Compound, Functional, Remark, Result
SrCl₂(111) (Fm3̄m) on top of ScCl₃(0001) (R3̄), r²SCAN+rVV10, -, W_sep 0.135 J m-2; shortest interfacial contact distance 3.38 Å; interface dipole potential step ΔV -0.0162 eV
BaO(100) (Fm3̄m) on top of Rb₂S₃(010) (Cmc2₁), r²SCAN+rVV10, -, W_sep 0.401 J m-2; shortest interfacial contact distance 2.84 Å; interface dipole potential step ΔV 0.440 eV
CdSe(101̄0) (P6₃mc) on top of ScTaO₄(111̄) (P2/c), r²SCAN+rVV10, -, W_sep 0.513 J m-2; shortest interfacial contact distance 2.32 Å; interface dipole potential step ΔV 0.363 eV
PbS(110) (Fm3̄m) on top of Y₂O₃(110) (Ia3̄), r²SCAN+rVV10, -, W_sep 0.794 J m-2; shortest interfacial contact distance 2.27 Å; interface dipole potential step ΔV 0.981 eV
SrHfO₃(010) (Pnma) on top of MgO(100) (Fm3̄m), r²SCAN+rVV10, -, W_sep 2.14 J m-2; shortest interfacial contact distance 2.10 Å; interface dipole potential step ΔV 0.222 eV
Ir(110) (Fm3̄m) on top of Ag₃Sn(100) (Pmmn), r²SCAN+rVV10, -, W_sep 3.37 J m-2; shortest interfacial contact distance 2.63 Å; work function difference (Ir minus Ag₃Sn) 0.629 eV
KF(100) (Fm3̄m) on top of RbLaO₂(101̄4) (R3̄m), r²SCAN+rVV10, -, W_sep 0.764 J m-2; shortest interfacial contact distance 2.63 Å; interface dipole potential step ΔV -0.193 eV
NaBr(100) (Fm3̄m) on top of Ca₂AsI(101̄4) (R3̄m), r²SCAN+rVV10, -, W_sep 0.239 J m-2; shortest interfacial contact distance 3.11 Å; interface dipole potential step ΔV -0.401 eV
"ZrAl₃(001) (I4/mmm) on top of BaSnO₃(100) (Pm3̄m), coincidence cell 3", r²SCAN+rVV10, this method failed a lab check: work of separation, W_sep 2.59 J m-2
Rb₂S(111) (Fm3̄m) on top of K₂Se(111) (Fm3̄m), r²SCAN+rVV10, -, W_sep 0.451 J m-2; shortest interfacial contact distance 3.25 Å; interface dipole potential step ΔV -0.631 eV
"CdF₂(111) (Fm3̄m) on top of GaP(111)A (F4̄3m), coincidence cell 3", r²SCAN+rVV10, -, W_sep 1.57 J m-2; shortest interfacial contact distance 1.93 Å; interface dipole potential step ΔV -0.570 eV
"NaI(100) (Fm3̄m) on top of CdZnTe₂(100) (P4̄m2) [zincblende (110)], coincidence cell 3", r²SCAN+rVV10, -, W_sep 0.167 J m-2; shortest interfacial contact distance 3.17 Å; interface dipole potential step ΔV -0.498 eV
P42/mnm SnO2(100) on Cmc21 Zn2PN3(100), r²SCAN+rVV10, -, W_sep 0.609 J m-2; shortest interfacial contact distance 2.07 Å; interface dipole potential step ΔV 0.882 eV
ZrN(001)–Rh(001) interface, r²SCAN+rVV10, -, W_sep 3.96 J m-2; interfacial work of adhesion (bounded above by 2γ of the metal) 3.96 J m-2; equilibrium wetting angle θeq 73.3 deg; interfacial distance 2.20 Å
TiO₂(112) (I4₁/amd) on top of CuBSe₂(101) (I4̄2d), r²SCAN+rVV10, -, W_sep 0.440 J m-2; shortest interfacial contact distance 1.41 Å; interface dipole potential step ΔV -0.00280 eV
"TiO₂(100) (P4₂/mnm) on top of SnO₂(110) (P4₂/mnm), coincidence cell 2", r²SCAN+rVV10, -, W_sep 1.41 J m-2; shortest interfacial contact distance 1.77 Å; interface dipole potential step ΔV -0.00497 eV
P63mc MoN(10-11) on P63/mmc NiSb(10-10), r²SCAN+rVV10, -, W_sep 1.60 J m-2; shortest interfacial contact distance 2.28 Å; work function difference (MoN minus NiSb) -0.912 eV
R-3c Zr3O(0001) on Fm-3m MgO(100), r²SCAN+rVV10, this method failed a lab check: work of separation, W_sep 1.33 J m-2
Im-3m Mo(100) on Cm B4C(010), r²SCAN+rVV10, this method failed a lab check: work of separation, W_sep 5.23 J m-2
HfO₂(010) (Pbca) on top of ZnAl₂S₄(100) (Fd3̄m), r²SCAN+rVV10, -, W_sep 1.64 J m-2; shortest interfacial contact distance 1.75 Å; interface dipole potential step ΔV -1.55 eV
NaF(100) (Fm3̄m) on top of ScAl₃C₃(101̄0) (P6₃/mmc), r²SCAN+rVV10, -, W_sep 0.891 J m-2; shortest interfacial contact distance 1.81 Å; interface dipole potential step ΔV -1.54 eV
N-ended Ta₂N(1̄21̄1)–TiN(001) interface, r²SCAN+rVV10, -, W_sep 2.35 J m-2; interfacial work of adhesion (bounded above by 2γ of the metal) 2.35 J m-2; equilibrium wetting angle θeq 71.4 deg; interfacial distance 1.69 Å
Fm-3m Au(111) on I-42d CuAlS2(101), r²SCAN+rVV10, this method failed a lab check: work of separation, W_sep 1.05 J m-2
"Ir(100) (Fm3̄m) on top of Pt(100) (Fm3̄m), coincidence cell 3", r²SCAN+rVV10, -, W_sep 6.08 J m-2; shortest interfacial contact distance 2.73 Å; work function difference (Ir minus Pt) -0.121 eV
Cc Cu2GeSe3(010) on Pnma CaTiO3(001), r²SCAN+rVV10, -, W_sep 0.902 J m-2; shortest interfacial contact distance 1.84 Å; interface dipole potential step ΔV 1.21 eV
CaI₂(0001) (P3̄m1) on top of Pd₃P₂S₈(0001) (P3̄m1), r²SCAN+rVV10, -, W_sep 0.0730 J m-2; shortest interfacial contact distance 3.53 Å; interface dipole potential step ΔV 0.00787 eV
LaZn(110) (Pm3̄m) on top of ZnS(110) (F4̄3m), r²SCAN+rVV10, this method failed a lab check: work of separation, W_sep 1.76 J m-2
SnO(001) (P4/nmm) on top of HfZrO₄(001) (P1̄) [baddeleyite (001)], r²SCAN+rVV10, -, W_sep 0.830 J m-2; shortest interfacial contact distance 2.94 Å; interface dipole potential step ΔV -0.783 eV
HgCdTe₂(001) (P4̄m2) [zincblende (100)] on top of HfO₂(111̄) (P2₁/c), r²SCAN+rVV10, -, W_sep 0.369 J m-2; shortest interfacial contact distance 2.44 Å; interface dipole potential step ΔV 0.0530 eV
Fm-3m Cu(111) on Pna21 MgSiN2(100), r²SCAN+rVV10, this method failed a lab check: work of separation, W_sep 1.82 J m-2
GeTe(112̄0) (R3m) on top of CaF₂(111) (Fm3̄m), r²SCAN+rVV10, -, W_sep 0.235 J m-2; shortest interfacial contact distance 2.07 Å; interface dipole potential step ΔV 0.617 eV
MgS(100) (Fm3̄m) on top of Ca₂Al₂O₅(110) (Ima2), r²SCAN+rVV10, -, W_sep 0.981 J m-2; shortest interfacial contact distance 1.94 Å; interface dipole potential step ΔV 0.294 eV